the gas-phase dissociative electron attachment e⁻ + SeH(OEt) → SeH + OEt⁻ was studied in ωB97M-V//ωB97X-D3(BJ) (remark: not checked against measurements), where its thermochemical reaction threshold ΔE(0 K) equals 0.52 eV.

the gas-phase dissociative ionization e⁻ + SiH3(CH2Ph) → SiH3 + CH2Ph⁺ + 2 e⁻ was studied in B2GP-PLYP-D3(BJ)//ωB97X-D3(BJ) (remark: not checked against measurements), where its thermochemical reaction threshold ΔE(0 K) equals 10.30 eV.

Within r2SCAN-D4//ωB97X-D3(BJ), the gas-phase EI fragmentation GeHF$_2$ + e⁻ → [GeHF]⁺ + F + 2e⁻ (remark: not checked against measurements) is found to have a thermochemical reaction threshold ΔE(0 K) of 13.66 eV.

Within B2GP-PLYP-D3(BJ)//ωB97X-D3(BJ), the BClBr + Br⁻ channel of DEA to gaseous BClBr$_2$ (remark: not checked against measurements) is found to have a thermochemical reaction threshold ΔE(0 K) of 0.97 eV.

the reaction HNCO(g) + e⁻ → HNC⁺(g) + O⁻(g) + e⁻ (parent molecule: isocyanic acid) was studied in r2SCAN-D4//ωB97X-D3(BJ) (remark: not checked against measurements), where its thermochemical reaction threshold ΔE(0 K) equals 16.52 eV.

Within PBE0-D3(BJ)//ωB97X-D3(BJ), the gas-phase ion-pair formation e⁻ + AsH2(OtBu) → AsH(OtBu)⁺ + H⁻ + e⁻ (remark: not checked against measurements) is found to have a thermochemical reaction threshold ΔE(0 K) of 9.78 eV.

the gas-phase ion-pair formation e⁻ + Sb(OEt)3 → Sb(OEt)2⁻ + OEt⁺ (rearranged) + e⁻ was studied in ωB97M-V//ωB97X-D3(BJ) (remark: not checked against measurements), where its thermochemical reaction threshold ΔE(0 K) equals 8.22 eV.

the gas-phase dissociative ionization e⁻ + SbH2(NHMe) → SbH2⁺ + NHMe + 2 e⁻ was studied in ωB97M-V//ωB97X-D3(BJ) (remark: not checked against measurements), where its thermochemical reaction threshold ΔE(0 K) equals 10.91 eV.

the I-loss channel forming SiF$_2$Cl⁻ in DEA to gaseous SiF$_2$ClI was studied in r2SCAN-D4//ωB97X-D3(BJ) (remark: not checked against measurements), where its thermochemical reaction threshold ΔE(0 K) equals 0.80 eV.

Within PBE0-D3(BJ)//ωB97X-D3(BJ), the gas-phase dissociative ionization e⁻ + B(vinyl) → B + C2H3⁺ + 2 e⁻ (remark: not checked against measurements) is found to have a thermochemical reaction threshold ΔE(0 K) of 12.91 eV.

the gas-phase dissociative ionization e⁻ + Ga(Me-amd) → Ga⁺ + Me-amd + 2 e⁻ (Me-amd: N,N'-dimethylacetamidinato) was studied in B2GP-PLYP-D3(BJ)//ωB97X-D3(BJ) (remark: not checked against measurements), where its thermochemical reaction threshold ΔE(0 K) equals 9.77 eV.

Within PBE0-D3(BJ)//ωB97X-D3(BJ), the gas-phase ion-pair formation e⁻ + SnMe3(NC4H8) → SnMe3⁻ + NC4H8⁺ (rearranged) + e⁻ (ligand: pyrrolidino) (remark: not checked against measurements) is found to have a thermochemical reaction threshold ΔE(0 K) of 6.36 eV.